First-principles data

Calculations on the (100) surface of Ga3AsSb2 (space group I-4m2) (t_film = 4.2 Å) with rSCAN yield an E_vac − E_VBM of 5.04 eV. With MACE-MPA-0 (machine-learned potential), we obtain for BaPbZrNbO6 (space group I4/mmm) an E_f of -2.72 eV/atom. Calculations on the (100) surface of nickel iridium silicide (NiIrSi2) (space group Pmn21) (t_film = 6.9 Å) with PBEsol yield an electron work function of 4.97 eV. With r2SCAN, we obtain for Hf substituting for Zr (next to 2 Ni, 7 Si and 4 Zr) in Zr2CoNiSi4 (space group Pm) (25% Hf) an electronic DOS in a window of about ±0.4 eV centered on the Fermi energy of 0.359 states/eV per atom. Calculations on a Ni atom occupying a Zn lattice site in intermetallic ZnAl2 (space group P-3m1) (biaxial ε∥ = -3% in (0001) ({111} in cubic indices), 1/9 substitution) with PET-OMat-S (machine-learned potential) yield a ΔE_sub of -0.77 eV. Calculations on the (100) surface of WGeSi (space group I4mm) (t_film = 8.1 Å) with r2SCAN yield an electron work function of 4.96 eV. Calculations on an isolated sheet of hafnium zirconium tin selenide (HfZr2SnSe8) (space group C2/m) (2 ML) with LDA yield an electronic DOS in a window of about ±0.2 eV centered on the Fermi energy of 0.115 states/eV per atom. With PBE, we obtain for Se substituting for Br in Cs2ClBr (space group R-3m) (1 in 7) a total spin moment ms of the cell of 1 μB. Calculations on the (100) surface of wurtzite-derived ZnSiN2 (t_film = 13.1 Å) with r2SCAN yield a surface energy γ of 2.16 J/m². Calculations on the (110) surface of chalcopyrite AgGaS2 (space group I-42d) (8.0 Å film) with PBE (remark: doubtful: it includes the strain energy of another functional's geometry) yield a surface energy γ of 0.32 J/m². Calculations on Zr substituting for Hf (site 1 of 2) in Hf4WC5 (space group R-3m) (1 in 12) with PBEsol yield an electronic DOS in a window of about ±0.4 eV centered on the Fermi energy of 0.197 states/eV per atom. Calculations on an isolated sheet of alpha-GeSe (1-layer-thick film) with LDA (remark: doubtful: it includes the strain energy of another functional's geometry) yield an E_f of -0.10 eV/atom. Calculations on an In atom occupying an Al lattice site in intermetallic RuAl (space group P4/mmm) ((001)-oriented, in-plane biaxial strain of -2.4%, 1 of 16 sites doped) with PBEsol yield a lattice parameter a of 2.905 Å, a c-axis length of 3.085 Å, an average distance from the dopant site to its 8 nearest neighbors of 2.621 Å and a volumetric strain based on volume per atom of 1.158 %. With LDA, we obtain for potassium lithium tantalum oxide (KLi4TaO5) (space group P-1) a hole effective mass (harmonic mean over directions) of 2.002 m_0. With r2SCAN, we obtain for a Zn atom occupying an In lattice site (next to 3 As and 1 Sb) in InAlSbAs (space group P3m1) (1 out of 9) a lattice parameter a of 4.269 Å, a c-axis length of 21.50 Å, an average distance from the dopant site to its 4 nearest neighbors of 2.518 Å and a volumetric strain based on volume per atom of -2.165 %. Calculations on WMoTe4 (space group P-6m2) with rVV10 yield a computed width of the largest electronic gap close to EF of 0.728 eV and a computed electronic gap between occupied and empty levels of 0.728 eV.